DFT results

compound  symmetry  method  remark  E_form [eV per atom]
Bi2TeO6  Aea2  r2SCAN  -  -1.3
SrSnP2O8  C2/m  r2SCAN-L  doubtful: it includes the strain energy of another functional's geometry  -2.4
Nb4TaC5  I4/m  LDA  doubtful: it includes the strain energy of another functional's geometry  -0.7
Sr3Ga  P4/mmm  PET-OMat-S (machine-learned potential)  -  -0.2
Ti4B2SnPb  P2/m  MACE-MPA-0 (machine-learned potential)  -  -0.4
NbOI2  C2/m  SCAN+rVV10  -  -1.6
Sr2Pt3LiAs4  P-4m2  PET-OMAD-S (machine-learned potential)  -  -0.8
In2GaPSb2  I-4m2  r2SCAN  -  -0.2
TaV2S3Se3  Cm  PET-OMat-S (machine-learned potential)  doubtful: it includes the strain energy of another functional's geometry  -0.8
Rb3K2LiSb2  R-3m  LDA  doubtful: it includes the strain energy of another functional's geometry  -0.5
In2Al6P5As3  P3m1  rSCAN  doubtful: it includes the strain energy of another functional's geometry  -0.6
VNi3  P63/mmc  HSE06  doubtful: a missing or small moment may come from starting with too little spin, or none  -0.1